Calculated properties

cubic BaSnO3 (Pm-3m), Sr substituting for Ba, 1 in 7
functional: PBEsol
lattice constant a: 4.116 Å
mean distance from the doped site to its 12 nearest neighbours: 2.878 Å
change in volume per atom: -0.632 %

TiGeSi (No. 22), (110) surface, d_slab = 6.3 Å
functional: r²SCAN
work function: 4.73 eV

Ti (titanium) (No. 63)
functional: PBEsol
lattice constant a: 2.894 Å
lattice constant b: 5.016 Å
lattice constant c: 4.584 Å
density: 4.779 g/cm³
mean distance to the nearest neighbour: 2.836 Å
mean distance from Ti to its 12 nearest neighbours: 2.866 Å
lab value: Ti (α, hexagonal close-packed, P63/mmc): density = 4.51 g/cm³ (298 K)

Al8As7Sb (No. 6), neutral aluminum-on-arsenic antisite (site 6 of 7), supercell of 32 atoms
functional: r²SCAN
remark: doubtful: the moment doesn't fit the electron count, so bands are partly filled on this k-mesh
net spin moment of the cell: 0.797 μB
largest spin moment on one atom: 0.072 μB